First-principles data

- GeSiO4 in Cmmm, +3% uniaxial strain along [010]: LDA average volume per atom 8.6 A^3/atom
- Ag2CdSiSe4 in I-4: PBE+D3(BJ) calculated Eg^dir 0.741 eV
- triclinic Sb₄Se₃Te₃ in No. 2, ε_biax = +1% in the (001) plane: r2SCAN+D3(BJ) ΔE vs. the undeformed cell 1.449 meV per atom, avg. in-plane stress (+ = tension) 0.794 GPa
- orthorhombic Ta₇WCN₅ in No. 38: r²SCAN DOS within ~0.4 eV of EF 0.344 states/eV per atom
- rhombohedral TiSiC₂ in No. 160: PET-OMat-S (machine-learned potential) G_VRH 66.56 GPa, aggregate Young's modulus Y (VRH) 176.8 GPa, C11 315.5 GPa, C12 99.17 GPa, C13 92.90 GPa, C33 347.7 GPa
- alpha-quartz germanium oxide in No. 152, uniaxially strained by +1.5% along [112̄0], zero transverse strain: HSE06 calculated Eg^dir 5.122 eV [measured: unstrained GeO2 (hexagonal, quartz type, P3121): band gap 6.6 eV]
- rock-salt thulium arsenide: GGA-PBEsol DOS within ~0.2 eV of EF 4.553 states/eV per atom, avg. Fermi velocity vF 0.834 10⁵ m/s, spin polarization P close to the Fermi level -88.93 %, maximum atom-resolved spin moment 1.511 Bohr magnetons
- cuprous bromide-IV, ε_biax = +1.5% in the (001) plane: PBE+D3(BJ) a-axis length 3.853 Å, distance from Cu to its farthest first-shell neighbor 2.724 Å
- B1 titanium monocarbide: MACE-MPA-0 (machine-learned potential) (remark: without LO-TO splitting) highest-frequency Γ mode without LO–TO splitting 461 cm-1
- orthorhombic CoPt₂Ni in No. 47, ε_biax = -1.5% in the (001) plane: GGA-PBEsol a-axis length 2.627 Å, lattice parameter b 3.562 Å, cell length c 5.401 Å, mass per unit volume 16.68 g/cm3, mean nearest-neighbour (NN) spacing 2.591 Å, shortest bond length from Ni to its first coordination sphere 2.594 Å
- trigonal InAl₂P₂As in No. 156: r2SCAN+D3(BJ)-ATM average volume per atom 22.7 A^3/atom
- Ga2CO in P-6m2: GGA-PBE (remark: without LO-TO splitting) highest-frequency Γ mode without LO–TO splitting 500 cm-1